First-principles data

HSE06 predicts that Cr2TaBC in Pmc2_1 (fixed TaMo2BC cell) has a computed E_g of 0.00 eV.